Compound	Case	Functional	Remark	Solution energy (taking up monoclinic NbON and giving off monoclinic HfO2) [eV per Nb]	Change on doping in the vacuum-level step (face near the dopants minus far face) [eV]
free-standing HfO₂ slab (parent phase: polar orthorhombic Pca21, orientation: (100), cation layers: 6)	polar axis c, 1×2 cell, bare, doped with 1 Nb for Hf and 1 N for O per 51 Å² cell, dopants in the second cation layer	r²SCAN+rVV10	not checked against measurements; the doped film is only metastable	0.371	-0.16